MoAu5 (#189) | optB88-vdW | density of electronic states g(E) within roughly 0.2 eV on either side of the Fermi level: 0.465 states/eV per atom | spin polarisation of the electronic states near the Fermi level: 3.34 % | maximum spin magnetic moment on a single atom: 0.761 μB
TiAg3 (#139) | DFT-LDA | density of electronic states g(E) within roughly 0.2 eV on either side of the Fermi level: 0.892 states/eV per atom | mean magnitude of the group velocity on the Fermi surface: 2.755 10⁵ m/s | maximum spin magnetic moment on a single atom: 0.000 μB | arithmetic mean of the Voigt and Reuss shear moduli: 42.26 GPa | E_Hill: 115.4 GPa | C11: 179.3 GPa